Computed values

r²SCAN+rVV10 gives a t-HfO2 (112) slab in vacuum (P42/nmc, 8 cation layers) (2 O removed from each face of the 36 Å² slab cell with 2 F added for each one, indexed using cell edges of 3.6, 3.6 and 5.2 Å) (remark: not checked against measurements; it may have no barrier to the lower form; only metastable) an effective coordination number CN_eff for cation plane 1, starting from the termination with the higher vacuum level of 5.3, an effective coordination number CN_eff for cation plane 2, starting from the termination with the higher vacuum level of 6.6, an effective coordination number CN_eff for cation plane 3, starting from the termination with the higher vacuum level of 6.1, an effective coordination number CN_eff for cation plane 4, starting from the termination with the higher vacuum level of 6.3, an effective coordination number CN_eff for cation plane 5, starting from the termination with the higher vacuum level of 6.3 and an effective coordination number CN_eff for cation plane 6, starting from the termination with the higher vacuum level of 6.1. r²SCAN+rVV10 gives an isolated slab with 8 metal-atom layers built from bulk ferroelectric Pca21 ZrO2 in the (101) orientation (polar axis: c, biaxial strain: -3%, adsorbates per 35 Å² cell: 1 OH⁻ (positive face) + 1 H⁺ (negative face)) (remark: not checked against measurements) an ECN of cation layer 1 from the P+ surface of 5.2, an ECN of cation layer 2 from the P+ surface of 6.7, an ECN of cation layer 3 from the P+ surface of 6.8, an ECN of cation layer 4 from the P+ surface of 6.7, an ECN of cation layer 5 from the P+ surface of 6.7 and an ECN of cation layer 6 from the P+ surface of 6.7. r²SCAN+rVV10 predicts that a slab model of the monoclinic Hf0.5Zr0.5O2 (110) surface (P21/c, free-standing, 8 cation layers) (strained -3% along both in-plane axes, Hf and Zr on alternating atomic planes, nothing adsorbed) (remark: not checked against measurements) has an effective coordination number CN_eff for cation plane 1, starting from the termination with the higher vacuum level of 5.4, an effective coordination number CN_eff for cation plane 2, starting from the termination with the higher vacuum level of 6.6, an effective coordination number CN_eff for cation plane 3, starting from the termination with the higher vacuum level of 6.8, an effective coordination number CN_eff for cation plane 4, starting from the termination with the higher vacuum level of 6.7, an effective coordination number CN_eff for cation plane 5, starting from the termination with the higher vacuum level of 6.8 and an effective coordination number CN_eff for cation plane 6, starting from the termination with the higher vacuum level of 6.8.